crystal & space group & system & functional & remark & result \\
\hline
Heusler TiAlRu$_{2}$ & Fm$\bar{3}$m, No. 225 & Nb$_{Al}$, 12.5% Nb & BLYP & doubtful & DOS near E$_{F}$ (about ±0.4 eV) 0.565 states/eV per atom \\
ordered Zr$_{0.2}$Ti$_{0.8}$N & Immm, No. 71 & Bi$_{Ti}$ (site 1 of 2), 12.5% Bi & PBE & - & DOS near E$_{F}$ (about ±0.4 eV) 0.438 states/eV per atom \\
Fe$_{2}$P & P$\bar{6}$2m, No. 189 & Ni$_{Fe}$ (15-fold site), 16.7% Ni & r²SCAN & - & DOS near E$_{F}$ (about ±0.4 eV) 0.478 states/eV per atom; spin polarization near the Fermi level -54.09 %; total spin moment m$_{s}$ of the cell 7.325 μ_B; maximum local spin moment 2.400 μ_B \\
TaWMo$_{2}$Ge$_{4}$Si$_{4}$ & Imm2, No. 44 & - & PW91 & - & DOS near E$_{F}$ (about ±0.4 eV) 0.296 states/eV per atom \\
TiIrO4 & Cmmm & - & r²SCAN & - & DOS near E$_{F}$ (about ±0.4 eV) 0.351 states/eV per atom \\
HfTa$_{2}$Si$_{6}$ & C222, No. 21 & neutral V$_{Si}$ (10-fold site), 36-atom cell & SCAN & - & DOS near E$_{F}$ (about ±0.4 eV) 0.298 states/eV per atom \\
Ni2Ge & Pnma & Si substituting for Ge, 25% Si & PBE & - & DOS near E$_{F}$ (about ±0.4 eV) 0.467 states/eV per atom \\
Pd$_{2}$Si & P31m, No. 157 & neutral V$_{Si}$ (site 1 of 2), 27-atom cell & PBEsol & - & DOS near E$_{F}$ (about ±0.4 eV) 0.333 states/eV per atom \\
NbWS2Se2 & P-6m2 & Te substituting for Se, 1 in 8 & vdW-DF & doubtful & DOS near E$_{F}$ (about ±0.4 eV) 0.436 states/eV per atom \\
Ta2PdSe6 & - & sheet & optB88-vdW & - & DOS near E$_{F}$ (about ±0.4 eV) 0.177 states/eV per atom \\
Ti2IrPtSi4 & Pm & Sc substituting for Ti (site 2 of 2), 25% Sc & PBE & - & DOS near E$_{F}$ (about ±0.4 eV) 0.498 states/eV per atom \\
MoWTa$_{2}$P$_{4}$ & Amm2, #38 & neutral vacant Ta site ($\mathrm{Va_{Ta}}$) (site 2 of 2), supercell of 24 atoms & r²SCAN+SOC & - & DOS near E$_{F}$ (about ±0.4 eV) 0.345 states/eV per atom \\
CuSnO$_{2}$ & P4/nmm, No. 129 & Li$_{Cu}$, 25% Li & PBE & - & DOS near E$_{F}$ (about ±0.4 eV) 0.308 states/eV per atom \\
Ti$_{5}$AlSiC$_{3}$ & R3m, No. 160 & - & PBEsol & - & DOS near E$_{F}$ (about ±0.4 eV) 0.330 states/eV per atom \\
ordered Sn$_{0.25}$Si$_{0.25}$Ge$_{0.5}$ & R3m, No. 160 & C$_{Ge}$ (next to 1 Si and 3 Sn), 25% C & PBE & - & DOS near E$_{F}$ (about ±0.4 eV) 0.111 states/eV per atom \\
Ti$_{6}$CN$_{5}$ & C2/m, No. 12 & - & BLYP & - & DOS near E$_{F}$ (about ±0.4 eV) 0.393 states/eV per atom \\
TiPtS2Se2 & P-3m1 & V substituting for Ti, 1 in 4 & rev-vdW-DF2 & - & DOS near E$_{F}$ (about ±0.4 eV) 0.412 states/eV per atom; spin polarization near the Fermi level 34.52 %; total spin moment m$_{s}$ of the cell 1.74 μ_B; maximum local spin moment 1.481 μ_B \\
Na$_{4}$MgAu & I422, No. 97 & - & BLYP & - & DOS near E$_{F}$ (about ±0.4 eV) 0.372 states/eV per atom \\
ordered HfS0.5Se0.5Te & P3m1, #156 & neutral H interstitial (H_i), 24-atom cell & PBE+D3(BJ) & - & DOS near E$_{F}$ (about ±0.4 eV) 0.225 states/eV per atom \\
body-centered cubic Rb & - & - & rSCAN & - & DOS near E$_{F}$ (about ±0.4 eV) 0.860 states/eV per atom \\
NaCl-type ThN & - & Cl$_{N}$, 1 in 16 & PBEsol & - & DOS near E$_{F}$ (about ±0.4 eV) 0.424 states/eV per atom \\
NbWCN & Pmm2, No. 25 & Hf$_{W}$, under -4.5% of biaxial strain in the (010) plane (on the ordered crystal's own axes), 1 in 8 & PBEsol & - & DOS near E$_{F}$ (about ±0.4 eV) 0.201 states/eV per atom \\
Ta3AlC2 & P63/mmc & N substituting for C, 1 in 16 & r²SCAN & - & DOS near E$_{F}$ (about ±0.4 eV) 0.195 states/eV per atom \\
beta-TiCl$_{3}$ & - & - & PBE+D3(BJ) & doubtful & DOS near E$_{F}$ (about ±0.4 eV) 0.495 states/eV per atom; spin polarization near the Fermi level 15.41 % \\